Calculations on the GePtSb (001) surface (space group P2₁/c) (t_film = 8.8 Å) with DFT-PBEsol yield an average nearest-neighbour interatomic distance of 2.493 Å, a film thickness measured between the outermost atomic centers of 7.032 Å and a smallest interatomic separation of 2.411 Å.
With DFT-PBEsol, we obtain for the CoLaO₆Po (112̄0) surface (space group P312) (t_film = 10.4 Å) an average nearest-neighbour interatomic distance of 1.912 Å, a film thickness measured between the outermost atomic centers of 9.489 Å and a smallest interatomic separation of 1.669 Å.
Calculations on the (010) surface of CsSnF3 (space group Pnma) (4.5 Å film) with DFT-PBEsol yield an average nearest-neighbour interatomic distance of 2.213 Å, a film thickness measured between the outermost atomic centers of 2.789 Å and a smallest interatomic separation of 2.048 Å.
Calculations on the tetragonal BW (100) surface (t_film = 6.2 Å) with DFT (r2SCAN) yield an average nearest-neighbour interatomic distance of 2.057 Å, a film thickness measured between the outermost atomic centers of 4.668 Å and a smallest interatomic separation of 1.829 Å.
Calculations on a slab cut parallel to the (101) plane of Ga₃Zr₅ (approximately 7 Å thick, with In on the outermost Ga sites) with DFT-PBEsol yield an average nearest-neighbour interatomic distance of 2.810 Å, a vertical height h between the lowest and highest atoms of 5.979 Å and a distance from a substituted site to the nearest host atom in the film of 2.899 Å.
With hybrid DFT (HSE06), we obtain for the SeTe₂Zn₃ (010) surface (space group Cc) (t_film = 6.3 Å) an average nearest-neighbour interatomic distance of 2.483 Å, a film thickness measured between the outermost atomic centers of 4.735 Å and a smallest interatomic separation of 2.407 Å.
Calculations on the IrMg₄Rh₃ (101̄0) surface (space group R3̄m) (t_film = 5.0 Å) with DFT (r2SCAN) yield an average nearest-neighbour interatomic distance of 2.562 Å, a film thickness measured between the outermost atomic centers of 5.109 Å and a smallest interatomic separation of 2.510 Å.
Calculations on the Hf₂NZn (112̄0) surface (space group R3̄m) (t_film = 8.0 Å) with DFT (r2SCAN) yield an average nearest-neighbour interatomic distance of 2.310 Å, a film thickness measured between the outermost atomic centers of 6.342 Å and a smallest interatomic separation of 2.077 Å.
Calculations on the (010) surface of LaYPd2In4 (space group Amm2) (4.6 Å film) with DFT (r2SCAN) yield an average nearest-neighbour interatomic distance of 2.813 Å, a film thickness measured between the outermost atomic centers of 3.038 Å and a smallest interatomic separation of 2.770 Å.
With DFT (r2SCAN), we obtain for the Hf₃N₇Ti₂Zr₂ (100) surface (space group C2/m) (t_film = 9.8 Å) an average nearest-neighbour interatomic distance of 2.116 Å, a film thickness measured between the outermost atomic centers of 9.074 Å and a smallest interatomic separation of 1.978 Å.
With DFT (r2SCAN), we obtain for the In₂La₆N (111) surface (space group Fm3̄m) (t_film = 5.8 Å) an average nearest-neighbour interatomic distance of 2.733 Å, a film thickness measured between the outermost atomic centers of 3.031 Å and a smallest interatomic separation of 2.511 Å.
With DFT-PBEsol, we obtain for a (11-20) film of NbRuCo (about 8 Å thick, with Cu for the outermost Co) an average nearest-neighbour interatomic distance of 2.495 Å, a vertical height h between the lowest and highest atoms of 7.279 Å and a distance from a substituted site to the nearest host atom in the film of 2.612 Å.
With DFT (r2SCAN), we obtain for the Al₂MoRu₃ (110) surface (space group P4/mmm) (t_film = 6.3 Å) an average nearest-neighbour interatomic distance of 2.561 Å, a film thickness measured between the outermost atomic centers of 4.392 Å and a smallest interatomic separation of 2.518 Å.
With DFT (r2SCAN), we obtain for the AgVZr (101) surface (space group P4/nmm) (t_film = 11.8 Å) an average nearest-neighbour interatomic distance of 2.693 Å, a film thickness measured between the outermost atomic centers of 10.74 Å and a smallest interatomic separation of 2.381 Å.
With DFT-PBEsol, we obtain for the Ca₄NPd₂ (100) surface (space group I4/mmm) (t_film = 4.7 Å) an average nearest-neighbour interatomic distance of 2.498 Å, a film thickness measured between the outermost atomic centers of 2.596 Å and a smallest interatomic separation of 2.296 Å.
Calculations on the (100) surface of RhNiCu2 (space group I-4m2) (5.5 Å film) with DFT-PBEsol yield an average nearest-neighbour interatomic distance of 2.483 Å, a film thickness measured between the outermost atomic centers of 3.633 Å and a smallest interatomic separation of 2.448 Å.
With DFT (r2SCAN), we obtain for the GeHf₂ (101) surface (space group I4/mcm) (t_film = 10.2 Å) an average nearest-neighbour interatomic distance of 2.748 Å, a film thickness measured between the outermost atomic centers of 8.672 Å and a smallest interatomic separation of 2.665 Å.
With r2SCAN+D3(BJ), we obtain for a 2D sheet of Se₁₀Sn₂Ti₂Zr (space group C2/m) (1L) an average nearest-neighbour interatomic distance of 2.610 Å, a vertical height h between the lowest and highest atoms of 3.243 Å, a lattice constant a of 3.713 Å and a unit-cell parameter b of 32.34 Å.
With DFT (r2SCAN), we obtain for the (001) surface of ReSeTe (space group F-43m) (5.1 Å film) an average nearest-neighbour interatomic distance of 2.540 Å, a film thickness measured between the outermost atomic centers of 3.260 Å and a smallest interatomic separation of 2.428 Å.
With DFT-PBEsol, we obtain for the FGaMoO₄ (100) surface (space group P4/nmm) (t_film = 6.8 Å) an average nearest-neighbour interatomic distance of 1.804 Å, a film thickness measured between the outermost atomic centers of 6.505 Å and a smallest interatomic separation of 1.685 Å.
With DFT-PBEsol, we obtain for a slab cut parallel to the (112̄0) plane of Cs₂I₃K (thickness ≈ 10 Å, indexed as {110} in the underlying cubic cell, Na substituted for the outermost Cs) an average nearest-neighbour interatomic distance of 3.277 Å, a vertical height h between the lowest and highest atoms of 7.781 Å and a distance from a substituted site to the nearest host atom in the film of 3.106 Å.
Calculations on the Ca₂N₃Nb (001) surface (space group C2/c) (t_film = 10.5 Å) with hybrid DFT (HSE06) yield an average nearest-neighbour interatomic distance of 2.050 Å, a film thickness measured between the outermost atomic centers of 10.02 Å and a smallest interatomic separation of 1.863 Å.
With DFT (r2SCAN), we obtain for the (010) surface of Sr3Ga4 (space group Immm) (7.1 Å film) an average nearest-neighbour interatomic distance of 2.855 Å, a film thickness measured between the outermost atomic centers of 4.790 Å and a smallest interatomic separation of 2.521 Å.
Calculations on the Al₄Ge₂La₂Ni (100) surface (space group I4/mmm) (t_film = 8.5 Å) with DFT (r2SCAN) yield an average nearest-neighbour interatomic distance of 2.651 Å, a film thickness measured between the outermost atomic centers of 6.681 Å and a smallest interatomic separation of 2.325 Å.